Computed values

Calculations on CaZnCd2O4 [P-42m] with LDA yield a m_e* of 0.22 m_e. With LDA, we obtain for Ag4WO4 [I4/mmm] a m_e* of 0.24 m_e. Calculations on Al4GeO8 [C2/m] with GGA-PBEsol yield a m_e* of 0.41 m_e. With PBE+D3(BJ), we obtain for In9Al2GaTe3Se9 [P31m] a m_e* of 0.09 m_e. Calculations on Mg4Cd2SSe2Te3 [Cm] with GGA-PBE yield a m_e* of 0.18 m_e. With LDA, we obtain for Li3GaAl2O6 [C2/m] a m_e* of 0.54 m_e. Calculations on MgCdZn4S4Se2 [C222] with GLLB-SC yield a m_e* of 0.19 m_e. With GGA-PBEsol, we obtain for MgZn2Cd2O5 [Cm] a m_e* of 0.11 m_e. Calculations on Bi2Sb2STeSe4 [Pm] with PBE+D3(BJ) (remark: doubtful: the gap is so narrow that the bands may be inverted) yield a m_e* of 0.28 m_e. With GGA-PBEsol, we obtain for Rb2KScH6 [Fm-3m] a m_e* of 0.77 m_e. With GGA-PBE, we obtain for Sn3GeHf2N8 [Pm] a m_e* of 0.22 m_e. With GGA-PBEsol, we obtain for Ca3ZnF8 [Pm-3m] a m_e* of 0.56 m_e. Calculations on a free-standing 2D crystal of WSSe [R3m] (1 monolayer) with PBE+D3(BJ) (remark: doubtful) yield a m_e* of 0.65 m_e. With RPBE+D3, we obtain for a free-standing 2D crystal of Sb4SeTe5 [P2/m] (2L) a m_e* of 0.10 m_e. Calculations on a free-standing 2D crystal of Pb4S3O with GGA-PBE (remark: doubtful) yield a m_e* of 1.11 m_e. With r²SCAN, we obtain for GeBiInTe4 [R3m] (remark: doubtful: the gap is so narrow that the bands may be inverted) a m_e* of 0.16 m_e. Calculations on Ag4SO [P-43m] with r²SCAN yield a m_e* of 0.39 m_e. Calculations on RbNaO2 [Pmmn] with GGA-PBEsol yield a m_e* of 0.93 m_e. Calculations on Zr2GeSi3N8 [R-3m] with revPBE yield a m_e* of 0.56 m_e. With r²SCAN, we obtain for TiGe2O6 [C2/c] a m_e* of 1.83 m_e. Calculations on Ti3VO8 [Cm] with GGA-PBE (remark: doubtful) yield a m_e* of 4.76 m_e. Calculations on α-cesium lead iodide [Pm-3m] with r²SCAN yield a m_e* of 0.18 m_e. Calculations on Na2PNbS6 [R3] with GGA-PBEsol yield a m_e* of 0.81 m_e. With GGA-PBEsol, we obtain for CaMgRb2F6 [Fm-3m] a m_e* of 0.48 m_e.